DFT results

HSE06 (partly with r2SCAN force constants) + T-matrix and Boltzmann transport run on 4H-SiC (space group P63mc), C-site Ru, 4H, C(k) site, neutral charge state, defect concentration 1×10²⁰ cm⁻³, directionally averaged (remark: the same calculation in r2SCAN missed its lab check; from a small supercell, whose images affect the defect strongly; rough, as it relaxed to another structure than r2SCAN's; that move may be an artifact of one k-point) finished: phonon thermal conductivity at 300 K with the defect's mass mismatch but unchanged force constants = 176 W m-1 K-1, κ_L (300 K, defect IFC perturbation only) = 235 W m-1 K-1